r²SCANh predicts that trisodium antimonate (Na3SbO4) (P2/c, monoclinic) has a static dielectric constant ε0 of 9.8.
GGA-PBEsol predicts that Pd4Au3 (Immm) has a mass density of 15.50 g/cm^3, an E_hull (compound itself excluded from the hull) of 9 meV per atom and a D(EF) of 1.04 per eV per atom.